| formula | symmetry | theory | result |
|---|---|---|---|
| ScBiO<sub>3</sub> | C2/c, No. 15 | DFT (r2SCAN) | ρ 7.28 g/cm3; signed distance to the hull of all other phases (positive above) 25 meV per atom; E<sub>coh</sub> per atom 5.51 eV atom⁻¹ |
| half-Heusler NiTiSb | - | DFT (r2SCAN) | degree of cancellation of the positive thermal expansivity contribution by negative-γ phonon modes at T = 300 K (r2SCAN meta-GGA) 0.00 %; fully quasi-harmonic mean linear thermal expansivity at T = 300 K computed with r2SCAN 11.3 ppm/K |
| La<sub>2</sub>SiP | Cmcm, No. 63 | DFT-LDA | pressure coefficient of the highest zone-center phonon frequency 6.66 cm⁻¹ per GPa; −∂ln ω/∂ln V of the highest-frequency phonon at Γ 1.60; pressure coefficient of the highest-frequency Raman mode 6.66 cm⁻¹ per GPa; minimum Grüneisen parameter of zone-center modes above 50 cm⁻¹ -0.53; bulk modulus under hydrostatic pressure 76 GPa; highest Γ-point phonon frequency without LO–TO splitting 315 cm⁻¹ |
| Mg4ZnSe5 | R3m | r2SCAN+rVV10 | κ<sub>ph</sub>,a (300 K, r2SCAN BTE) 15.03 W/(m·K); lattice contribution to the thermal conductivity along b at 300 K (Boltzmann transport, r2SCAN meta-GGA) 15.03 W/(m·K); c-axis phonon thermal conductivity κ<sub>ph</sub> at T = 300 K (Boltzmann transport equation, r²SCAN meta-GGA) 10.80 W/(m·K); Λ<sub>50</sub> at 300 K (phonon BTE, r2SCAN) 69.7 nm; isotopically pure average lattice thermal conductivity at 300 K (r2SCAN, BTE) 14.57 W/(m·K); τ<sub>4ph</sub>⁻¹/τ<sub>tot</sub>⁻¹ for heat-carrying modes (r2SCAN-BTE, T = 300 K) 16.3 % |